Simulation summary

crystal & space group & system & method & remark & result \\
\hline
SiCl$_{3}$ loss from the ring (cyclo[CH(SiCl$_{3}$)CHCHCHCH]* → (Cp)* + SiCl$_{3}$*) on the Si-terminated (011) face of PtSi with axes b < a < c & - & - & harmonic transition-state theory on RPBE//rev-vdW-DF2 & only an estimate, as no saddle converged & log10 of the rate constant of the forward reaction in s⁻¹ at 200 °C -11.9; log10 of the rate constant of the forward reaction in s⁻¹ at 300 °C -7.6; log10 of the rate constant of the forward reaction in s⁻¹ at 400 °C -4.5; 300 °C reverse rate constant per site at unit coverages, log10(k/s⁻¹) -7.9; log10 of the reaction probability per incident gas molecule at 300 °C -19.1 \\
W ad-cluster of 4 atoms on Cu(100) & - & energetically best arrangement flat on the substrate & r2SCAN+rVV10 & - & minimum intra-cluster W-W bond length 2.38 Å; shortest bond length to surface Cu 2.53 Å; Q$_{Bader}$ of the cluster 0.74 e; Hirshfeld-partitioned net spin moment on the supported cluster 0.6 μB; E$_{adh}$, frozen free-cluster reference (positive = bound) 10.68 eV \\
amorphous indium gallium zinc oxide with an atomic ratio of In:Ga:Zn = 3:2:1 & - & 12 Zn atoms, sample 1, generated by quenching, no defect introduced & r2SCAN & such values missed their lab check; a learned potential made the glass & all-site mean magnitude of C_Q (eQV_zz/h) for ⁶⁷Zn 21.3 MHz; average absolute nuclear quadrupole coupling constant (C_Q) of ⁶⁷Zn for the 8 sites with 4-fold oxygen coordination 23.1 MHz; average absolute nuclear quadrupole coupling constant (C_Q) of ⁶⁷Zn for the 4 sites with 5-fold oxygen coordination 17.7 MHz \\
C$_{5}$Ti$_{8}$ & R$\bar{3}$m & crystal structure from r2SCAN & LAK & - & areal ballistic conductance for transport normal to the (0001) plane 0.223 ×10¹⁵ S/m²; areal ballistic conductance for transport normal to the (10$\bar{1}$0) plane 0.244 ×10¹⁵ S/m²; areal ballistic conductance for transport normal to the (11$\bar{2}$0) plane 0.237 ×10¹⁵ S/m²; areal ballistic conductance for transport normal to the (10$\bar{1}$1) plane 0.245 ×10¹⁵ S/m² \\
wurtzite-structure GaN with 8.33% of its cation sites occupied by B & - & (0001) film, +2% biaxial strain, Ga$_{44}$B$_{4}$N$_{48}$ SQS cell, homogeneous polarization switching via the h-BN-like structure & r2SCAN+rVV10 & not checked against measurements & barrier height for polarization switching 416.2 meV per formula unit; energy of the switched state relative to the initial state, with the dopant sites unchanged 0.0 meV per formula unit \\
process SiH$_{2}$(NSi$_{2}$H$_{6}$)(g) + e⁻ → SiH$_{2}$(g) + NSi$_{2}$H$_{6}$⁺(g, rearranged) + 2e⁻ & - & - & CCSD(T)//ωB97X-D3(BJ) & not checked against measurements & reaction threshold energy from thermochemistry at 0 K 9.50 eV \\
reaction Ti(CH3NCH2)(N(CH3)2)* → Ti(N(CH3)2)* + CH3NCH2* on Al-terminated Al3Ti(110) & - & - & RPBE//rev-vdW-DF2 & the program warned about an electronic state & activation energy (E$_{a}$) relative to the adsorbed reactant state 1.60 eV \\
aqueous etching reaction in which HF acts with ethanoic acid to split the Si–N bond of Si(NH$_{2}$)$_{2}$(OH)-NHSiH$_{3}$ (a model cluster for Si3N4) & - & associative mechanism, 3 additional explicit waters, preformed etchant complex at 1 mol/L & LC-ωPBE-D3(BJ)/SMD//B3LYP-D4 & this method missed its lab check; probably overstates the barrier, as another protonated group would leave first; a lower path may exist; ωB97M-V's Si-N barriers are far below those from measured etch rates & Gibbs free energy barrier at 25 °C (largest rise from the reactants or any preceding minimum, including off-path minima) 63.9 kJ mol⁻¹; log10(k$_{Eyring}$/s⁻¹) per bond at 25 °C with 1 mol/L pre-associated etchant 1.6 \\
tantalum nitride & P$\bar{6}$m2 & vacancy-mediated migration of Si, Ta-site species + V_Ta pair, chemical-potential range cut off by elemental precipitation or spontaneous vacancies, stability against other compounds not imposed & optB86b-vdW on r2SCAN geometries & the same calculation in r2SCAN missed its lab check; a structure wasn't relaxed in its final electronic state; diffusion in real samples may be far faster & E$_{a}$ for diffusion, equilibrium c$_{v}$, Ta-rich 6.32 eV; E$_{a}$ for diffusion, equilibrium c$_{v}$, N-rich 3.65 eV \\
amorphous indium gallium zinc oxide with an atomic ratio of In:Ga:Zn = 4:2:3 & - & O atom (bonded to 3 In and 1 Zn; 3.41 Å from the defect) at an O vacancy (charge +2; the missing O was bonded to 2 In, 1 Ga and 1 Zn; nearest metals Zn at 2.0 Å, In at 2.3 Å, In at 2.4 Å, Ga at 2.5 Å and Ga at 2.7 Å) & LAK on r2SCAN geometries & such values missed their lab check; a learned potential made the glass & ¹⁷O quadrupolar coupling constant C_Q 3.69 MHz \\
amorphous Ga-Zn-O with Ga:Zn = 2:1 & - & Ga atom (bonded to 5 O at 1.88 to 2.03 Å), sample 2, generated by quenching, no defect introduced & LAK on r2SCAN geometries & such values missed their lab check; a learned potential made the glass & NQCC C_Q for Ga-71 -12.0 MHz \\
4-formula-unit SrTiO$_{3}$ perovskite supercell with 1 Hf substituted for Ti & - & (001)-oriented film under +1% biaxial strain, space group P1, pseudocubic setting with a ≤ b & PBEsol & the same calculation in r2SCAN+rVV10 missed its lab check; for one orientation of the dopants; the cell is polar, so this may be a frozen ferroelectric's response; r2SCAN+rVV10 missed a lab check of how strain shifts anatase's soft mode; omits the quantum motion that keeps real SrTiO3 non-polar & ω$_{soft}$ (E ∥ a) 155 cm-1; soft-mode frequency along the b axis 48 cm-1; soft phonon frequency for polarization along c 118 cm-1; fraction of the a-axis ionic permittivity due to the soft mode 0.16; fraction of the b-axis ionic permittivity due to the soft mode 0.15; Δε$_{soft}$/ε$_{ion}$ along c 0.10 \\
interstitial hydrogen in amorphous indium gallium zinc oxide (In:Ga:Zn = 1:4:1) & - & - & r2SCAN & a learned potential made the glass; not checked against measurements; the RPA puts such levels lower in energy & σ[ε(+1/-1)] over sites (q = -1: hydride only) 0.24 eV \\
SiI4 adsorbed on hydroxylated α-Al2O3(0001), with 15.3 bridging OH per nm² & - & coverage 0.73 per nm², intact & r2SCAN+rVV10 & - & shortest O-H···I hydrogen bond length, from surface H to acceptor I 2.79 Å; largest change in I-Si bond length on adsorption 0.009 Å \\
AsH$_{3}$⁺ + AlCl + 2e⁻ fragmentation channel of gas-phase AlCl(AsH$_{3}$) under electron impact & - & - & ωB97M-V//ωB97X-D3(BJ) & not checked against measurements & reaction threshold energy from thermochemistry at 0 K 9.78 eV \\
diamond cubic Si & Fd-3m & Au on Si's site next to B on Si's site, charge 0, spin 1, about C1 symmetry, nucleus: Si with 4 Si at 2.35 to 2.36 Å, 6.82 Å from the atom with the most spin & HSE06 & the ground state is unsure & site spin magnetisation (Voronoi-cell integration) 0.034 electrons; PAW-sphere s spin population of the atom 0.003 electrons; atomic p spin population ρ$_{p}$ (PAW sphere) 0.014 electrons; d-orbital spin population in the atom's PAW sphere 0.001 electrons \\